DFT results

Ba<sub>3</sub>IrMn<sub>2</sub>O<sub>9</sub> in R-3m, (10-14) surface, terminated by half a plane of O, with Ba beneath, from the bulk band edges / HSE06 / electron affinity 3.5 eV
Bi<sub>4</sub>FeS<sub>7</sub> in C2/m, (010) surface, Bi<sub>4</sub>FeS<sub>7</sub>-terminated, with Bi<sub>4</sub>FeS<sub>7</sub> beneath, from the bulk band edges / r2SCAN / electron affinity 4.2 eV
CaIr<sub>2</sub>P<sub>2</sub> in P3<sub>2</sub>21, (0001) surface, Ir-terminated, with P beneath, from the bulk band edges / r2SCAN / electron affinity 4.1 eV
FH<sub>4</sub>NO<sub>4</sub>SSn in P2<sub>1</sub>/c, (010) surface, SnO-terminated, with SO beneath, from the bulk band edges / HSE06 / electron affinity 1.7 eV
C<sub>24</sub>H<sub>32</sub>CuN<sub>4</sub>O<sub>6</sub> in P-1, (100) surface, terminated by H (out of CH<sub>3</sub>), with H (out of CH<sub>2</sub>), CH (out of CH<sub>2</sub>), H, CO, CH<sub>2</sub> (out of CH<sub>3</sub>) and H beneath, from the bulk band edges / HSE06 / electron affinity 2.2 eV
KSb2Se4 in P-1, (011) surface, ending in Se over Se and K, from the bulk band edges / HSE06 / electron affinity 3.3 eV
O<sub>4</sub>SiZn<sub>2</sub> in I-42d, (001) surface, terminated by 2 O, with half a plane of Zn and Si beneath, from the bulk band edges / r2SCAN / electron affinity 4.2 eV
ordered Hg<sub>0.5</sub>Cd<sub>0.25</sub>Zn<sub>0.25</sub>S in I-42m, (102) surface, S-terminated, with Hg<sub>2</sub>CdZnS<sub>2</sub> beneath, from the bulk band edges / r2SCAN / electron affinity 5.2 eV